First-principles data

r²SCAN run on CrScLa2Se6 [P21/c] finished: bulk modulus = 68 GPa
r²SCAN run on In3Cu2Ca3 [C2/m] finished: bulk modulus = 43 GPa
r²SCAN run on SrLa3MgAlO8 [Amm2] finished: bulk modulus = 154 GPa
r²SCAN run on In2Ni3Te2 [R-3m] finished: bulk modulus = 68 GPa
r²SCAN run on In2PtTi [Cmcm] finished: bulk modulus = 98 GPa
r²SCAN run on NbRu2Si [P4/mmm] finished: bulk modulus = 267 GPa
r²SCAN run on YPdPb [P-62m] finished: bulk modulus = 92 GPa
r²SCAN run on Al3CuCa3Ge2 [P-62m] finished: bulk modulus = 65 GPa
r²SCAN run on PdPr2BaO5 [P4/mbm] finished: bulk modulus = 131 GPa
r²SCAN run on PbZn2B2O6 [Pccn] finished: bulk modulus = 51 GPa
r2SCAN+rVV10 run on C6H9N3O5S [Cc] finished: bulk modulus = 22 GPa
r²SCAN run on RhAgO3 [Pmma] finished: bulk modulus = 161 GPa
r2SCAN+rVV10 run on CaMg2Sb2 [P-3m1] finished: bulk modulus = 45 GPa
r²SCAN run on ordered Ba0.5Ca0.5InSn [P-3m1] finished: bulk modulus = 37 GPa
r²SCAN run on Fe3Ta2Ti [P4/mmm] finished: bulk modulus = 180 GPa
r2SCAN+rVV10 run on CrTl3Se4 [I-43m] finished: bulk modulus = 30 GPa